{"formula": "cobalt substituting for aluminum at the Σ7 (321)[-111] symmetric tilt grain boundary in CsCl-type RuAl", "case": "most compressed Al substitutional site, solute coverage 1/1.00 nm⁻²", "xc": "r²SCAN", "remark": "not checked against measurements", "solute binding energy relative to a substitutional site in bulk RuAl, negative if bound [eV]": -0.22}